Sr4As2ClBr (P2/m) / vdW-DF3-opt1 / formation energy -1.79 eV per atom
RuIrGa2 (P4/mmm) / PET-OMAD-S (machine-learned potential) / bulk modulus 215 GPa
La2Br4ICl (Amm2) / r²SCAN / volume 33.8 Å³ per atom
BaFeRuO6 (P312) / GGA-PBEsol (remark: doubtful) / bulk modulus 103 GPa